| Formula | Symmetry | Case | Functional | Remark | Specific surface energy [J/m2] |
|---|---|---|---|---|---|
| CaLa2Zn (001) surface | Immm, No. 71 | 12.3 Å film | LDA | doubtful: it includes the strain energy of another functional's geometry | 1.15 |
| orthorhombic LuFeO3 | Pnma | (100) surface, 5.5 Å film | GGA-PBEsol | doubtful: the reference from which the result counts may be unsound | 1.19 |
| Sc2Ni2Si (100) surface | Immm, No. 71 | 5.8 Å film | SOGGA | doubtful: it includes the strain energy of another functional's geometry | 2.04 |
| BaNiAuP (100) surface | P4/nmm, No. 129 | 7.7 Å film | HSE | doubtful: it includes the strain energy of another functional's geometry | 0.73 |
| MnNi2 (001) surface | I41/amd, No. 141 | 10.8 Å film | r²SCAN | - | 2.09 |
| Y5HfN6 | C2/m | (010) surface, 15.2 Å film | optB88-vdW | doubtful: it includes the strain energy of another functional's geometry | 2.31 |
| PdNiCu (110) surface | I4mm, No. 107 | 9.4 Å film | HSE | doubtful: it includes the strain energy of another functional's geometry | 0.96 |
| ZrTa2SiC4 (11-20) surface | P3m1, No. 156 | 6.7 Å film | PET-OMat-S (machine-learned potential) | - | 1.64 |
| Mo4Rh5Zn (110) surface | P4/mmm, No. 123 | 7.7 Å film | GGA-PBEsol | - | 2.98 |
| Mg2Au9 (001) surface | C2/m, No. 12 | 12.4 Å film | SevenNet-0 (machine-learned potential) | - | 0.79 |
| Ti4SiBi2 (101) surface | I4/mcm, No. 140 | 11.1 Å film | HSEsol | doubtful: it includes the strain energy of another functional's geometry | 1.57 |
| ScRu4Sn3 (100) surface | I4/mmm, No. 139 | 11.2 Å film | HSE | doubtful: it includes the strain energy of another functional's geometry | 1.81 |
| TiTaCu (100) surface | P4/nmm, No. 129 | 6.4 Å film | MACE-MPA-0 (machine-learned potential) | - | 2.05 |
| MoRh4Pt4 (110) surface | I4/mmm, No. 139 | 11.5 Å film | r²SCAN | - | 2.27 |
| Sc4ZrRu5 (110) surface | P4/mmm, No. 123 | 9.0 Å film | LDA | doubtful: it includes the strain energy of another functional's geometry | 2.28 |
| Y4ZnAl3 (110) surface | P4/mmm, No. 123 | 5.0 Å film | r2SCAN+SOC | - | 1.11 |
| Pt2NiZn | I4/mmm | (100) surface, 7.8 Å film | TM | doubtful: it includes the strain energy of another functional's geometry | 2.36 |
| YPd2Sn (10-10) surface | P63/mmc, No. 194 | 11.8 Å film | mBEEF | doubtful: it includes the strain energy of another functional's geometry | 1.45 |
| Ru3Rh (100) surface | Imm2, No. 44 | 4.0 Å film | r²SCAN | - | 3.18 |
| HfV2Ga4 (101) surface | I4/mmm, No. 139 | 4.0 Å film | vdW-DF3-opt1 | doubtful: it includes the strain energy of another functional's geometry | 1.64 |
| Pt5Ni4 (001) surface | C2/m, No. 12 | 15.1 Å film | GGA-PBEsol | - | 2.29 |
| SrPO3F (001) surface | P21/c, No. 14 | 10.3 Å film | r2SCAN+D3(BJ)-ATM | - | 0.48 |
| NiAu4Sn10 (10-11) surface | R-3m, No. 166 | 7.9 Å film | WC | doubtful: it includes the strain energy of another functional's geometry | 0.75 |
| ordered Ga0.8Al0.2P (11-20) surface | R3m, No. 160 | 5.8 Å film | PET-OMat-S (machine-learned potential) | - | 0.82 |
| SrPtIn (10-10) surface | P-62m, No. 189 | 19.7 Å film | r2SCAN+SOC | doubtful: it includes the strain energy of another functional's geometry | 0.84 |
| Sc4IrBi2 | I4/mcm | (101) surface, 12.3 Å film | LDA | doubtful: it includes the strain energy of another functional's geometry | 1.34 |
| AgAl4 (101) surface | I4/mmm, No. 139 | 5.7 Å film | SevenNet-0 (machine-learned potential) | - | 0.70 |
| Ga5P2Sb3 | R3m | (11-20) surface, 6.2 Å film | PET-OMAD-S (machine-learned potential) | - | 0.55 |
| CaTiF6 (001) surface | Fm-3m, No. 225 | 4.1 Å film | SOGGA | doubtful: it includes the strain energy of another functional's geometry | 0.35 |
| YIrGe (110) surface | Pnma, No. 62 | 5.4 Å film | MACE-MPA-0 (machine-learned potential) | - | 1.55 |
| Ti2Mo (001) surface | I4/mmm, No. 139 | 14.1 Å film | GGA-PBEsol | - | 1.62 |
| AlB2-type BaGa2 (11-20) surface | P6/mmm, No. 191 | 13.1 Å film | GGA-PBEsol | - | 0.90 |